Calculated properties

According to hybrid DFT (HSE06), a complex of an Al dopant on a Si site and a C dopant on a Si site (Al(Si)–C(Si)) in α-quartz silicon(IV) oxide (P3_221, No. 154) (charge 0, spin 1/2, about C1 symmetry, nucleus: Si with 4 O at 1.60 to 1.66 Å, 1.66 Å from the atom with the most spin) (remark: the isotropic part lacks core polarization) has a ²⁹Si principal hyperfine coupling constant (smallest in magnitude) of 36.2 MHz, a ²⁹Si hyperfine parameter A2 (principal values ordered by magnitude) of 38.1 MHz and a largest-magnitude principal value of the ²⁹Si hyperfine tensor of 39.1 MHz.

According to hybrid DFT (HSE06), Mn on Si's site in diamond cubic Si (Fd-3m) (charge 0, spin 3/2, about C3v symmetry, nucleus: Si with 4 Si at 2.36 to 2.37 Å, 5.94 Å from the atom with the most spin, mean of 6 alike) (remark: may be spin-contaminated; the isotropic part lacks core polarization) has a ²⁹Si principal hyperfine coupling constant (smallest in magnitude) of 1.94 MHz, a ²⁹Si hyperfine parameter A2 (principal values ordered by magnitude) of 2.03 MHz and a largest-magnitude principal value of the ²⁹Si hyperfine tensor of 5.20 MHz.

At the hybrid DFT (HSE06) level, O on N's site next to a vacancy of N in Si2N2O (Cmc21) (charge -1, spin 1/2, about C1 symmetry, nucleus: Si with 1 O at 1.65 Å, 2 N at 1.75 to 1.77 Å and 1 Si at 2.25 Å, 2.25 Å from the atom with the most spin) (remark: the isotropic part lacks core polarization) shows a ²⁹Si principal hyperfine coupling constant (smallest in magnitude) of 17.5 MHz, a ²⁹Si hyperfine parameter A2 (principal values ordered by magnitude) of 25.1 MHz and a largest-magnitude principal value of the ²⁹Si hyperfine tensor of 27.9 MHz.

At the hybrid DFT (HSE06) level, a complex of a P dopant on a Si site and a N monovacancy (P(Si)–V(N)) in β-trisilicon tetranitride (charge +1, spin 1/2, on the N site with 3 Si at a mean 1.74 Å, about C1 symmetry, nucleus: Si with 3 N at 1.73 to 1.75 Å, 2.96 Å from the atom with the most spin) (remark: this charge is never the stable one; the isotropic part lacks core polarization) shows a ²⁹Si principal hyperfine coupling constant (smallest in magnitude) of -219 MHz, a ²⁹Si hyperfine parameter A2 (principal values ordered by magnitude) of -222 MHz and a largest-magnitude principal value of the ²⁹Si hyperfine tensor of -279 MHz.

At the hybrid DFT (HSE06) level, a complex of a C monovacancy and a Si monovacancy (V(C)–V(Si)) in 4H-carborundum (4H polytype, charge -3, spin 1/2, on the hexagonal site of C and the quasi-cubic site of Si, about Cs symmetry, nucleus: Si with 4 C at 1.87 to 1.89 Å, 3.03 Å from the atom with the most spin) (remark: the isotropic part lacks core polarization) shows a ²⁹Si principal hyperfine coupling constant (smallest in magnitude) of -21.8 MHz, a ²⁹Si hyperfine parameter A2 (principal values ordered by magnitude) of -22.4 MHz and a largest-magnitude principal value of the ²⁹Si hyperfine tensor of -27.8 MHz.

According to hybrid DFT (HSE06), a complex of an O monovacancy and an O monovacancy (V(O)–V(O)) in zircon-type hafnium(IV) silicate (charge -3, spin 1/2, about C1 symmetry, nucleus: Si with 3 O at 1.71 to 1.75 Å, 2.66 Å from the atom with the most spin) (remark: the isotropic part lacks core polarization) has a ²⁹Si principal hyperfine coupling constant (smallest in magnitude) of 30.1 MHz, a ²⁹Si hyperfine parameter A2 (principal values ordered by magnitude) of 55.7 MHz and a largest-magnitude principal value of the ²⁹Si hyperfine tensor of 61.4 MHz.